Simulation summary

GaRuSr$_2$ in R3m, ε$_{biax}$ = -1.5% in the (0001) plane / WC+SOC / near-Fermi-level density of states (DOS, window half-width ≈ 0.2 eV) 0.792 states/eV per atom / average electron speed at the Fermi level 3.701 10⁵ m/s